Calculated properties

β-GaS (P63/mmc, No. 194), -1.5% uniaxial strain along [11-20]
functional: r2SCAN+D4
mean electron mass: 0.48 m_e

HfSn3O8 (C222, No. 21)
functional: DFT (PBEsol)
elastic Debye temperature: 374.1 K

NiPbC2O6 (R-3m, No. 166), at 7.5 GPa
functional: hybrid DFT (HSE06)
remark: doubtful: two programs disagree under PBEsol
computed band gap: 4.5 eV

GeSnO2Cl2 (P4mm, No. 99)
functional: rev-vdW-DF2
density of states within about 0.2 eV of the Fermi level: 0.457 states/eV per atom

C15b SnCu4Mg, -2.25% uniaxial strain along [001]
functional: DFT (r2SCAN)
density of states within about 0.2 eV of the Fermi level: 0.141 states/eV per atom
energy relative to the unstrained cell: 3.347 meV/atom
uniaxial stress, positive in tension: -3.273 GPa

Be4Zn2Se5Te (P3m1), -0.5% biaxial strain in the (0001) plane
functional: GW (G0W0@HSE06)
computed band gap: 3.5 eV

BaSrGe2Se4 (P2/m)
functional: DFT (PBEsol)
bulk modulus: 52 GPa

In5GaP5As (P3m1)
functional: GFN1-xTB (tight binding)
shear modulus (Hill average): 24.84 GPa
Young's modulus (Hill average): 66.22 GPa
elastic constant C11: 102.3 GPa
elastic constant C12: 47.64 GPa
elastic constant C13: 44.89 GPa
elastic constant C33: 116.4 GPa

CaSF (C2/m, No. 12)
functional: AM05
bulk modulus: 53 GPa

Ga4CuRh5 (P4/mmm, No. 123)
functional: DFT (PBEsol)
energy of formation: -0.6 eV/atom

InAl3BSb5 (R3m)
functional: PET-MAD-S 1.6 (machine-learned potential)
volume: 28 Å³/atom

GaHf3C2 (P63/mmc, No. 194)
functional: PET-MAD-S 1.6 (machine-learned potential)
remark: without LO-TO splitting
top optical phonon: 606 cm-1

Ge3Si3N8 (R3), -1.5% uniaxial strain along [0001]
functional: evGW@r2SCAN
computed band gap: 5.6 eV

Ag2PbGeO4 (I222, No. 23)
functional: mBEEF
onset of strong absorption (10 per μm): 2.631 eV
reflectance at 589 nm: 20.71 %
refractive index at 589 nm: 2.647
extinction coefficient at 589 nm: 0.231
refractive index at 193 nm: 1.571
extinction coefficient at 193 nm: 0.987

TiMoSiC3 (P3m1, No. 156)
functional: DFT (PBEsol)
density of states within about 0.2 eV of the Fermi level: 0.435 states/eV per atom

C28H24N2O4Te4 (P-1)
functional: rVV10
remark: doubtful
hole mass (harmonic mean over directions): 1.538 m_e